Calculated properties

| Formula | Symmetry | Method | MLFF Reuss bound on the bulk modulus at T = 300 K [GPa] |
|---|---|---|---|
| Al₆Ga₆LiNd₄ | Im-3m | a learned potential, Reuss's bound at 300 K, on a structure that the potential relaxed and DFT didn't | 64.5 |
| Bi₃Cr₄O₁₂Y | Pm | a learned potential, Reuss's bound at 300 K, on a structure that the potential relaxed and DFT didn't | 190.6 |
| NOTa | P2₁/c | a learned potential, Reuss's bound at 300 K, on a structure that the potential relaxed and DFT didn't | 287.9 |
| Mg6Ni16As7 | Fm-3m | a learned potential, Reuss's bound at 300 K, on a structure that the potential relaxed and DFT didn't | 134.4 |
| AlOs | Pm-3m | a learned potential, Reuss's bound at 300 K, on a structure that the potential relaxed and DFT didn't | 238.6 |
| Ca₄O₁₉Re₆ | I23 | a learned potential, Reuss's bound at 300 K, on a structure that the potential relaxed and DFT didn't | 123.8 |
| Sc3Al | P63/mmc | a learned potential, Reuss's bound at 300 K, on a structure that the potential relaxed and DFT didn't | 65.8 |